Within HSE06+D3, Ca5Ga12(OH)8S12Cl2 (P-3m1) is found to have a theoretical VBM–CBM gap of 1.24 eV.
NdMnGe (P4/nmm) was studied in r2SCAN (remark: 4f moments left out), where its net magnetic moment μ equals 0.00 μB/atom.
Within vdW-DF-cx, TaSeBr (R3m) is found to have a formation energy from the elements of -0.82 eV atom⁻¹.
Within r2SCAN, Li<sub>4</sub>Pt<sub>21</sub>Cu<sub>14</sub>(0 0 1) surface (C2/m) is found to have a surface energy σ of 0.90 J/m².
Cr<sub>11</sub>Se<sub>18</sub> (P2/m) was studied in r2SCAN, where its maximum atomic magnetic moment μ<sub>max</sub> equals 3.12 Bohr magnetons, its magnetisation μ<sub>0M</sub> equals 0.57 T, its absolute value of the spin polarization at E<sub>F</sub> equals 98 % and its energy of the lowest non-ferromagnetic order relative to the ferromagnetic state equals 4 meV per magnetic atom.
ordered InTe<sub>0.5</sub>S<sub>0.5</sub> (R3m) was studied in HSE06, where its theoretical smallest direct gap equals 1.11 eV and its theoretical band gap in the presence of spin-orbit coupling equals 0.93 eV.
Pd<sub>2</sub>ThSe<sub>2</sub> (P-3m1) was studied in r2SCAN, where its V/N equals 22.1 A^3/atom.
Within PBEsol, CsRh<sub>10</sub>Al<sub>8</sub>Te<sub>2</sub> (P4/mmm) is found to have a net magnetic moment μ of 0.00 μB/atom.